Compound	System	Theory	Remark	Result
gas-phase IF₅ fragmenting into IF₄ and atomic fluorine	-	B2GP-PLYP-D3(BJ)//ωB97X-D3(BJ)	not checked against measurements	bond dissociation energy at 0 K 3.68 eV
bare W(100) slab	one impact of a neutral 25 eV He atom, incident along the normal, on a line that passes 1.27 Å from W at the top and 1.01 Å from W 1.5 Å below the top, slab at 0 K, depths below the host's highest atom, negative above it	r²SCAN molecular dynamics	one trajectory, not a mean	kinetic energy of the slab (at 73.3 fs) 1.13 eV